Computed values

[r²SCAN ΔSCF on r²SCAN+rVV10 geometries] clean (110)-oriented RuAl surface, surface Ru atom (bonded to 6 Al and 4 Ru, and to C and Al of the adsorbate; 0.2 Å above the adsorbate-free surface's top heavy atom; one of 2 alike) beside intact adsorbed AlMe3, coverage 1.00 per nm² (remark: its lab check passed, but had no case like this): Ru 3d5/2 binding energy shift relative to the substrate peak = 0.25 eV, Ru 3d5/2 BE shift from the substrate line (initial-state part only) = 0.27 eV, Ru 3d5/2 XPS shift due to final-state effects, measured from the substrate's own peak = -0.02 eV
[PBEsol ΔSCF on r²SCAN+rVV10 geometries] (2×2)-O/Ru(0001) (0.25 ML, hcp hollow), Ru atom (in C5H5Ru; bonded to 5 C, and to O and Ru of the surface) of the adsorbed product of the step RuCp2 → Ru(C5H5)* + C5H5*, coverage 0.99 per nm² (remark: not checked against measurements; the product may have lower forms; less sure for a transition metal in a compound): core-level Ru 3d5/2 binding-energy shift (relative to Ru bonded to 10 C in gaseous RuCp2, after adding the adsorbate-free surface's work function) = -0.73 eV
[r²SCAN ΔSCF on r²SCAN+rVV10 geometries] Mo(110), with half a layer of O in threefold hollows (2×1), Ru atom (in C6H8Ru; bonded to 4 C, and to O and 3 Mo of the surface) of reacted (benzene)(1,3-cyclohexadiene)ruthenium (split into C6H8Ru (on Mo and O) and C6H6 (with no bond to the surface)), coverage 0.89 per nm² (remark: not checked against measurements; other products may be lower; less sure for a transition metal in a compound): core-level Ru 3d5/2 binding-energy shift (relative to Ru bonded to 10 C in gaseous Ru(C6H6)(chd), after adding the adsorbate-free surface's work function) = -0.64 eV, initial-state part of the Ru 3d5/2 shift (relative to Ru bonded to 10 C in gaseous Ru(C6H6)(chd), after adding the adsorbate-free surface's work function) = 1.94 eV, final-state (screening) part of the Ru 3d5/2 shift (relative to Ru bonded to 10 C in gaseous Ru(C6H6)(chd), after adding the adsorbate-free surface's work function) = -2.58 eV
[PBEsol ΔSCF on r²SCAN+rVV10 geometries] Si0.5Ge0.5(100)-(2×1), with one H on each dimer atom, Ru atom (in C12H15Ru; bonded to H and 7 C, and to Si of the surface) of reacted (benzene)(1,3-cyclohexadiene)ruthenium (turned into C12H15Ru (with H from the slab, on Si)), coverage 0.82 per nm² (remark: not checked against measurements; one random arrangement of the alloy; other products may be lower; less sure for a transition metal in a compound): core-level Ru 3d5/2 binding-energy shift (relative to Ru bonded to 10 C in gaseous Ru(C6H6)(chd)) = -0.79 eV
[PBEsol ΔSCF on r²SCAN+rVV10 geometries] a-SiO2 functionalized with OH at 4.1 groups/nm², Ru atom (in a molecule with no bond to the surface; bonded to 10 C) of intact adsorbed (benzene)(1,3-cyclohexadiene)ruthenium, coverage 0.69 per nm² (remark: not checked against measurements; one small patch, and a learned potential made the glass; the surface is metastable, as it has a lower form; less sure for a transition metal in a compound): core-level Ru 3d5/2 binding-energy shift (relative to Ru bonded to 10 C in gaseous Ru(C6H6)(chd)) = 0.16 eV
[r²SCAN ΔSCF on r²SCAN+rVV10 geometries] hydroxylated α-Al2O3(0001) termination with 15.3 μ-OH/nm², Ru atom (in C5H5Ru; bonded to 5 C, and to 3 O of the surface) of the adsorbed product of the step O-H* + RuCp2 → O-Ru(C5H5)* + CpH, coverage 0.73 per nm² (remark: not checked against measurements; the product may have lower forms; less sure for a transition metal in a compound): core-level Ru 3d5/2 binding-energy shift (relative to Ru bonded to 10 C in gaseous RuCp2) = -1.30 eV, initial-state part of the Ru 3d5/2 shift (relative to Ru bonded to 10 C in gaseous RuCp2) = -0.77 eV, final-state (screening) part of the Ru 3d5/2 shift (relative to Ru bonded to 10 C in gaseous RuCp2) = -0.53 eV
[PBEsol ΔSCF on r²SCAN+rVV10 geometries] bare TiN(100), Ru atom (bonded to 7 C) of intact adsorbed tricarbonyl(2,3-dimethylbutadiene)ruthenium, coverage 0.86 per nm² (remark: not checked against measurements; less sure for a transition metal in a compound): core-level Ru 3d5/2 binding-energy shift (relative to Ru bonded to 7 C in gaseous Ru(dmbd)(CO)3, after adding the adsorbate-free surface's work function) = -3.14 eV